Calculated properties

formula & space group & system & theory & remark & result \\
\hline
activated complex in the gas-phase protolytic reaction between SiBr2(NH2)2 and NH3 that yields SiBr(NH2)3 and HBr & - & on the singlet surface & ωB97X-D3(BJ) & - & H-Br distance (forming bond) 1.56 Å; H-Br Mayer bond order (forming bond) 0.75 \\
adsorbed MoCl5 on Si-terminated Mo3Si(110) carrying 14.8 pre-adsorbed H per nm² & - & lateral cell area: 1.35 nm² & r2SCAN+rVV10//rev-vdW-DF2 & the same calculation in rev-vdW-DF2 missed its lab check on clean surfaces; the layer rearranges into a higher form than its reference, and a lower one may exist & adsorption energy (negative if bound) -3.60 eV \\
reaction Mo(NH3)Cp2* → MoCp2* + NH3* on Mo/N-terminated β-Mo2N(001) & - & - & harmonic transition-state theory on RPBE//rev-vdW-DF2 & an adsorbate's ring lies on the surface, and has nearly left its metal; the barrier may be far too high, as the path may not begin at the reactant's lowest pose & log10 of the forward rate constant in s⁻¹ (200 °C) 9.3; log10 of the forward rate constant in s⁻¹ (300 °C) 9.9; log10 of the forward rate constant in s⁻¹ (400 °C) 10.3 \\
amorphous In-Ga-Zn-O (In:Ga:Zn = 3:2:1) & - & Ga atom (neighbours O at 1.87, 1.89, 1.92, 1.94 and 2.02 Å; nearest metal Ga at 3.05 Å; 2.59 Å from the defect) at interstitial H (charge +1; as a hydroxyl; nearest metals Ga at 2.4 Å, Ga at 2.6 Å, Ga at 2.6 Å, In at 2.6 Å and In at 2.9 Å) & r2SCAN & such values missed their lab check; a learned potential made the glass & quadrupole coupling C_Q of ⁷¹Ga 25.7 MHz; field-gradient asymmetry η 0.23 \\
Si(110) with a single hydrogen atom chemisorbed on each first-layer silicon atom & - & etch step (*Si)(*SiH)2Si(CH3) + HCl(g) → (*Si)(*SiH)SiCl(CH3) + *SiH2 (HCl breaking the Si-Si chain bond), 1.25 nm² slab model & r2SCAN+rVV10 & - & change in the cell's outward dipole (at the transition state, from the surface before the step) -0.66 e Å; Hirshfeld charge of the reacting Cl atom (at the transition state) -0.32 e; Hirshfeld charge of the reacting H atom (at the transition state) -0.05 e; change in the cell's outward dipole (with the products adsorbed, from the surface before the step) -0.25 e Å \\
amorphous In-Ga-Zn oxide (In:Ga:Zn = 3:1:2) & - & O atom (bonded to 1 In, 1 Ga and 1 Zn; 3.62 Å from the defect) at an O vacancy (charge +2; the missing O was bonded to 2 In and 1 Zn; nearest metals Zn at 2.2 Å, In at 2.3 Å, In at 2.4 Å, Zn at 2.7 Å and In at 3.0 Å) & r2SCAN & not checked against measurements; a learned potential made the glass; includes a lasting rearrangement of the glass; without the cell's charged background, about 0.2 eV higher per unit of positive charge; with the core hole its sign may differ & initial-state O 1s binding-energy shift (relative to its element's mean in the defect-free film) -0.27 eV; initial-state O 1s binding-energy shift (relative to the same atom without the defect) 0.01 eV \\
zinc-blende SiGe & F-43m & interstitial W, an ordered alloy, charge +1, spin 1/2, about C3v symmetry, nucleus: Ge with 4 Si at 2.40 to 2.52 Å and 1 W at 2.79 Å, 2.79 Å from the atom with the most spin, mean of 3 alike & PBEsol on HSE06 geometries & sensitive to the k-mesh & net spin on the atom (in its Voronoi cell) 0.038 electrons \\
tetragonal (P42/nmc) HfO2 with La on 12.5% of the cation sites and Mo on 6.25% of the cation sites & - & stress-free, one quasi-random Hf26La4Mo2O64 cell & HSE06 & not checked against measurements; the tetragonal cell is distorted, and is tetragonal only on average & shortest edge of the pseudocubic cell 5.143 Å; middle edge of the pseudocubic cell 5.145 Å; longest edge of the pseudocubic cell 5.334 Å \\
α-AlF3(01-12) at its sixfold site & - & reaction Al* + 3 F* + 2 CO(g) → Al vacancy + AlF3(CO)2(g) at a top Al atom (originally bonded to 6 F), 1.92 nm² cell & rev-vdW-DF2//r2SCAN+rVV10 & not checked against measurements & overall reaction energy per atom removed 3.83 eV \\
conversion of surface-bound HCOOH to surface-bound CHOH and one O adatom on Ru(10-15) with acac preadsorbed at an areal density of 1.8 nm⁻² & - & 1.69 nm² cell, acac: acetylacetonate & rev-vdW-DF2 & this method missed its lab check on clean surfaces' barriers; the barrier may be far too high, as the path may not begin at the reactant's lowest pose; the barrier may be too low, as DFT didn't follow the whole path; any barrier to entering the layer is left out & energy of the transition state relative to the gas-phase reactant -0.75 eV \\
Mg at the Σ13 (510)[001] symmetric tilt grain boundary in fcc Al & - & substituting for Al, 0.82 solute atoms per nm² & LAK + Landauer transport & the same calculation in r2SCAN missed its lab check on pure metals' clean boundaries; may not be converged & specific resistance added to the clean boundary's 0.007 fΩ m²; specific resistance 0.312 fΩ m²; mean electron reflection probability 30.8 %; Landauer conductance per area 0.9887 ×10¹⁵ S/m² \\
HfO2 & Pca2_1 & scandium dopant on a hafnium site, charge +1, spin 1, about C1 symmetry, nucleus: Sc with 7 O at 2.08 to 2.28 Å, part of the defect, 2.15 Å from the atom with the most spin & DD-PBE0 on HSE06 geometries & not checked against measurements; a lower, rearranged state exists; the electron may be partly the host's own; the sign means little, as η is near 1 & quadrupole coupling eQVzz/h of ⁴⁵Sc -14.5 MHz \\
ZnTe (F-43m) with Sb on 1.56% of the Te sites (2.8×10²⁰ cm⁻³) & - & periodic array of neutral dopants, at the undoped r2SCAN+rVV10 lattice, no spin-orbit coupling & r2SCAN & not checked against measurements; the mass is rough, as the band is strongly mixed & band velocity relative to the undoped band's (corrected for the array's band folding, at the Fermi surface) 0.87 \\
α-cristobalite SiO2(101) at a hydroxyl coverage of 4.9 nm⁻² (one OH per silanol Si) & - & reaction O-InMe2* + glycol → O-InMe(OCH2CH2OH)* + CH4 (co-reactant's ligand exchange; following O-H* + InMe3 → O-InMe2* + CH4; the grafted In is bonded to one O and one OH of the surface), lateral cell size 1.63 nm² & HSE06-D3(BJ)//r2SCAN+rVV10 with a ωB97M-V cluster correction & not checked against measurements & reaction energy (from the separated reactants to the separated products) -0.88 eV; reaction energy (from the separated reactants to the adsorbed products, before desorption) -1.08 eV; desorption energy of the gaseous product 0.20 eV \\
GaP & - & complex of a magnesium dopant on a gallium site and a vacant phosphorus site, most stable geometry for each charge state & HSE06 & not checked against measurements & change in formation energy at a hydrostatic volume change of -1.5% (charge 0) -63 meV; change in formation energy at a hydrostatic volume change of +1.5% (charge 0) 43 meV; change in formation energy at -2% biaxial strain in the (001) plane in the most favourable orientation (charge 0) -181 meV; change in formation energy at +2% biaxial strain in the (001) plane in the most favourable orientation (charge 0) 13 meV; change in formation energy at -1% strain under uniaxial stress along [110] in the most favourable orientation (charge 0) -56 meV; change in formation energy at +1% strain under uniaxial stress along [110] in the most favourable orientation (charge 0) -8 meV \\
amorphous In-Ga-Zn oxide (In:Ga:Zn = 2:3:1) & - & O atom (bonded to 2 Ga and 1 Zn; 2.47 Å from the defect) at interstitial H (charge -1; as a hydroxyl; nearest metals Ga at 2.5 Å, In at 2.7 Å, Ga at 2.9 Å, In at 2.9 Å and Ga at 3.1 Å) & HSE06 on r2SCAN geometries & such values missed their lab check; a learned potential made the glass; metals trap two of the electrons, and in HSE06 such forms are almost never as stable as charge +1 & quadrupole coupling C_Q of ¹⁷O 5.00 MHz \\
rhenium adatom on copper (100) & - & - & r2SCAN+rVV10 & functionals disagree on its spin & distance to the nearest Cu atom (at its lowest site) 2.48 Å; height above the clean surface's outermost atom (at its lowest site) 1.73 Å; Bader charge (at its lowest site) 0.06 e; magnitude of its Hirshfeld spin moment (at its lowest site) 3.64 μB \\
the aqueous reaction Cl2 + SiH2(GeH3)2 → SiH2Cl(GeH3) + GeH3Cl & - & undissociated molecules at 1 mol/L in pure water, no explicit solvent & LC-ωPBE-D3(BJ)/SMD//B3LYP-D4 & checked against only a few measurements & Gibbs energy of reaction at 25 °C -327.3 kJ/mol \\
a-GaZnO (Ga:Zn = 1:2) & - & Zn atom (bonded to 4 O at 1.86 to 2.30 Å), melt-quench model no. 6, without defects & LAK on r2SCAN geometries & such values missed their lab check; a learned potential made the glass; the sign means little, as η is near 1 & quadrupole coupling C_Q of ⁶⁷Zn 42.6 MHz \\
pristine tantalum (110) substrate & - & I atom (bonded to 4 Ta of the surface; one of 2 alike) of reacted SiH2I2 (split into SiH (on Ta), H (on Ta) and 2 × I (on Ta)), 0.81 nm⁻² coverage & PBEsol ΔSCF on r2SCAN+rVV10 geometries & its lab check passed, but had no case like this; other products may be lower & core-level I 3d5/2 binding energy (from the Fermi level, calibrated to one measured line) 620.44 eV \\
beta-Ga2O3 & C2/m & complex of a nitrogen dopant on an oxygen site and a zinc dopant on a gallium site, charge +3, spin 1/2, on the Ga site with 4 O at a mean 1.84 Å and the O site with 3 Ga at a mean 1.91 Å, about Cs symmetry, nucleus: Ga with 6 O at 1.86 to 2.25 Å, 2.62 Å from the atom with the most spin & PBEsol on HSE06 geometries & the sign means little, as η is near 1 & quadrupole coupling eQVzz/h of ⁶⁹Ga -33.2 MHz \\
thermal atomic layer deposition of Mo on Mo(110) from Mo(C6H6)2 and H2, with Mo(C6H6)2 dosed first & - & doses: 10 Pa for 2 s then 100 Pa for 10 s, with 5 s purges & a mean-field microkinetic model on optB88-vdW//rev-vdW-DF2 (worse than guessing on published processes) & this model missed its lab check; the model has no sink for the precursor's carbon, so any that stays limits growth; no growth of Mo, with solid MoC favoured; that may be false, as this functional puts deposition too far uphill; not yet steady; a gap in growth may be false, as a full layer can jam in the model & net Mo growth per cycle (200 °C) 0.015 atoms/nm² \\
wurtzite GaN & P63mc & In on Ga's site next to a vacancy of N, charge 0, spin 1/2, about Cs symmetry, nucleus: Ga with 4 N at 1.93 to 1.95 Å, 3.14 Å from the atom with the most spin & DD-PBE0 on HSE06 geometries & the isotropic part lacks core polarization & isotropic ⁶⁹Ga hyperfine coupling a 75.6 MHz; axial ⁶⁹Ga hyperfine coupling b (A∥ = a + 2b) 4.95 MHz \\
elementary step CF3C(O)CHC(CF2)OH* → CF2C(O)CHC(CF3)O* + H* on the Al/Cu-terminated η2-CuAl(001) surface, with cell axes ordered b < c < a & - & - & rev-vdW-DF2 & this method missed its lab check; the surface itself rearranges & activation barrier from the adsorbed reactant 0.66 eV \\
NaCl & Fm-3m & sheared along [11-2] on (111), cell otherwise free to relax & r2SCAN & - & true shear stress (at 21% shear strain) 3.81 GPa; true shear stress (at 24.5% shear strain) 4.26 GPa \\
rutile GeO2 & P4_2/mnm & Va_O-mediated Cl_O diffusion, path: the lowest for long-range travel, charge +3 & r2SCAN & the pair may not be bound; not checked against measurements & migration barrier 1.84 eV \\
exit-channel complex of the protolysis Nb(CH3O)5(g) + HCOOH(g) → Nb(CH3O)4(HCOO)(g) + CH3OH(g) & - & spin-zero state & ωB97X-D3(BJ) & - & entropy at 298 K and 1 bar relative to the separated reactants -187.1 J/(mol K); total Hirshfeld charge on the first reactant's atoms 0.19 e \\
amorphous In-Ga-Zn-O (In:Ga:Zn = 3:1:1) & - & In atom (bonded to 4 O and 1 H; to 4 O without the defect; 1.76 Å from the defect) at interstitial H (charge -1; as H on metal; nearest metals Zn at 1.7 Å, In at 1.8 Å, Zn at 2.8 Å, Ga at 3.1 Å and In at 3.2 Å) & r2SCAN & such values missed their lab check, which had only other elements; a learned potential made the glass; usually not the lowest form at this charge & quadrupole coupling C_Q of ¹¹⁵In -374 MHz; field-gradient asymmetry η 0.46 \\
a-SiO2/a-InGaZnO4 stack (model 2) & - & O atom (bonded to 1 H at 0.97 Å, 1 Ga at 1.98 Å, 1 Zn at 2.22 Å and 1 In at 2.24 Å; bonded to the added H; 3.1 Å into the amorphous InGaZnO4 from the interface) at Mg on Ga's site with added H (charge 0; 3.3 Å into the amorphous InGaZnO4 from the interface) in a stack & HSE06 ΔSCF & atoms' shifts narrowly missed their lab check; one small model of the interface & core-level O 1s binding-energy shift (relative to the same atom without the defect) 2.10 eV \\
the gas-phase protolysis Ir(hfac)(CO)2 + HI → IrI(CO)2 + Hhfac & - & Hhfac: hexafluoroacetylacetone (enol), hfac: hexafluoroacetylacetonate & r2SCAN-D4//ωB97X-D3(BJ) & the same calculation in ωB97M-V missed its lab check on activation energies; a far lower saddle may exist & transition-state enthalpy at 298 K (relative to the separated reactants, singlet path, step 2 of 2) 15.7 kJ/mol \\
H2O2 adsorbed on Pt(111) & - & - & detailed balance with unit sticking on rev-vdW-DF2 & this method missed its lab check on binding energies; some starts fell apart, so it may be short-lived & log10 of the desorption rate constant in s⁻¹ (200 °C) 10.6; log10 of the desorption rate constant in s⁻¹ (300 °C) 11.4; log10 of the desorption rate constant in s⁻¹ (400 °C) 11.9 \\
aqueous cleavage of the Si-O bond of Si(OH)2-O in the ring Si(OH)2O(SiH2O)2 (a cluster model of strained SiO2) by F⁻ with NH4⁺ & - & associative mechanism, 3 additional explicit waters, preformed etchant complex at 1 mol/L & r2SCAN-D4/SMD//B3LYP-D4 & this method missed its lab check; the change with temperature is unreliable & log10 of the Eyring rate per bond in s⁻¹ (80 °C, 1 mol/L of preassociated etchant) 5.1 \\